Simulation summary

Task: estimate the revPBE result for rock-salt NaF (Fm-3m).
Answer: electron band mass 0.58 m_e